Calculated properties

r2SCAN+rVV10 gives Lu2SnO in P4/nmm, #129 a shear modulus μ of 52 GPa and an E-modulus of 132 GPa.

DFT (r2SCAN) gives Pd6O3BrCl5 in I-4m2, #119 a shear modulus μ of 13 GPa and an E-modulus of 36 GPa.

DFT (r2SCAN) predicts that Fe5Co2Ni in I4/mmm, #139 has a shear modulus μ of 99 GPa and an E-modulus of 254 GPa.

r2SCAN+rVV10 predicts that full-Heusler Li2TlBi has a shear modulus μ of 23 GPa and an E-modulus of 57 GPa.

r2SCAN+rVV10 predicts that K3TaSeS3 in R3c, #161 has a shear modulus μ of 8.1 GPa and an E-modulus of 21.3 GPa.

r2SCAN+rVV10 predicts that PbLaInTe3 in Imm2 has a shear modulus μ of 19 GPa and an E-modulus of 49 GPa.

r2SCAN+U+rVV10 gives delafossite CuScO2 in R-3m a shear modulus μ of 46 GPa and an E-modulus of 126 GPa.

r2SCAN+U predicts that Cs2HfMo3O12 in R32, #155 has a shear modulus μ of 43.7 GPa and an E-modulus of 110 GPa.

r2SCAN+U predicts that LaTi(BO3)2 in P21/m, #11 has a shear modulus μ of 28 GPa and an E-modulus of 79 GPa.

DFT (r2SCAN) predicts that CsTlZrTe2Se in P21/c has a shear modulus μ of 5 GPa.

DFT (r2SCAN) gives FeB-type HfSi in Pnma a shear modulus μ of 103 GPa and an E-modulus of 255 GPa.

r2SCAN+rVV10 gives tolbachite (copper(II) chloride) a shear modulus μ of 12 GPa and an E-modulus of 32 GPa.

DFT (r2SCAN) predicts that calcium silicon nitride (CaSiN2) in I-42d, #122 has a shear modulus μ of 84 GPa and an E-modulus of 212 GPa.

r2SCAN+rVV10 gives MgCd5As4 in Pbca, #61 a shear modulus μ of 22 GPa and an E-modulus of 58 GPa.

DFT (r2SCAN) gives BaGeAs2 in I-42d a shear modulus μ of 20 GPa and an E-modulus of 53 GPa.

r2SCAN+U gives K4Cu3O2(BO3) in Pmmn, #59 a shear modulus μ of 13 GPa and an E-modulus of 33 GPa.

DFT (r2SCAN) gives ZnBeS2 in Pmn21, #31 a shear modulus μ of 49 GPa and an E-modulus of 124 GPa.

DFT (r2SCAN) predicts that Sr2OBr2 in Ibam, #72 has a shear modulus μ of 12 GPa and an E-modulus of 32 GPa.

DFT (r2SCAN) gives BeAlF5 in C2/c a shear modulus μ of 38 GPa and an E-modulus of 93 GPa.

r2SCAN+rVV10 predicts that CsTlGe2Te4 in P21/c has a shear modulus μ of 10 GPa and an E-modulus of 24 GPa.

DFT (r2SCAN) predicts that KBaSr2Bi4O12 in P1, #1 has a shear modulus μ of 57 GPa and an E-modulus of 148 GPa.

DFT (PBEsol) predicts that TcRu2RhB4 in P-6m2 has a shear modulus μ of 162 GPa and an E-modulus of 417 GPa.

DFT (r2SCAN) predicts that BiCuTe2 in P3m1, #156 has a shear modulus μ of 22 GPa and an E-modulus of 58 GPa.

DFT (r2SCAN) gives iridium diphosphide (IrP2) in Pbca, #61 a shear modulus μ of 146 GPa and an E-modulus of 355 GPa.